Simulation summary

## Rh$_2$CuGa (space group Fm$\bar{3}$m)
HSE results
near-Fermi-level density of states (DOS, window half-width ≈ 0.2 eV): 0.472 states/eV per atom
average Fermi velocity: 7.142 10⁵ m/s

## Ir$_2$CoAl$_4$ (space group R$\bar{3}$m)
r2SCAN+rVV10 results
near-Fermi-level density of states (DOS, window half-width ≈ 0.2 eV): 0.513 states/eV per atom

## Au$_3$InSb$_2$ (space group I4/mmm), +5.4% shear deformation between [100] and [001]
vdW-DF3-opt2 results
near-Fermi-level density of states (DOS, window half-width ≈ 0.2 eV): 0.424 states/eV per atom

## Al$_3$GaN$_2$As$_2$ (space group Amm2)
vdW-DF-cx results
near-Fermi-level density of states (DOS, window half-width ≈ 0.2 eV): 0.177 states/eV per atom

## TaCoAl (space group Imma)
DFT-LDA results
near-Fermi-level density of states (DOS, window half-width ≈ 0.2 eV): 1.175 states/eV per atom

## Pt$_2$B (space group P6$_3$/mmc)
WC results
near-Fermi-level density of states (DOS, window half-width ≈ 0.2 eV): 0.574 states/eV per atom

## Cu$_2$GaAl$_2$ (space group P$\bar{3}$m1)
r²SCAN results
near-Fermi-level density of states (DOS, window half-width ≈ 0.2 eV): 0.264 states/eV per atom
unscreened plasma energy averaged over polarisation directions: 6.720 eV
in-plane Drude plasma frequency: 7.219 eV
ħω_p,c: 5.591 eV
orientationally averaged ρλ figure of merit: 11.64 10⁻¹⁶ Ω m²
ρλ figure of merit for basal-plane transport: 10.29 10⁻¹⁶ Ω m²

## SbGa3P3As (space group R3m)
r2SCAN+SOC results
near-Fermi-level density of states (DOS, window half-width ≈ 0.2 eV): 0.320 states/eV per atom